Calculated properties

Formula & Space group & Case & Functional & Result \\
\hline
indium monosulfide (InS) & Fm-3m & - & r2SCAN+D3(BJ) & mean density of states in a window of roughly ±0.4 eV centred on EF 0.418 states/eV per atom \\
SrAgAu4 & P-6m2 & - & MS-B86bl & mean density of states in a window of roughly ±0.4 eV centred on EF 0.353 states/eV per atom \\
Cu3AsSe2S2 & P-42m & 2/2 superlattice & DFT (r2SCAN) & mean density of states in a window of roughly ±0.4 eV centred on EF 0.389 states/eV per atom \\
CoIrNiPtCu6 & P1 & 2/2 superlattice & hybrid DFT (HSE06) & mean density of states in a window of roughly ±0.4 eV centred on EF 0.259 states/eV per atom; spin polarisation in the vicinity of the Fermi level -1.58 %; maximum local spin moment 2.299 Bohr magnetons \\
PtSiGe & P4/nmm & 1/1 superlattice & DFT (PBEsol) & mean density of states in a window of roughly ±0.4 eV centred on EF 0.368 states/eV per atom \\
Co2GaGe & Fm-3m & - & DFT (r2SCAN) & mean density of states in a window of roughly ±0.4 eV centred on EF 0.342 states/eV per atom; spin polarisation in the vicinity of the Fermi level 19.75 %; maximum local spin moment 0.793 Bohr magnetons \\
Ba2TaNbO6 & Pmma & 2/2 superlattice & DFT (PBEsol) & mean density of states in a window of roughly ±0.4 eV centred on EF 0.239 states/eV per atom \\
AgRhCo & Pmm2 & - & DFT (r2SCAN) & mean density of states in a window of roughly ±0.4 eV centred on EF 0.781 states/eV per atom; spin polarisation in the vicinity of the Fermi level -53.21 %; maximum local spin moment 2.168 Bohr magnetons \\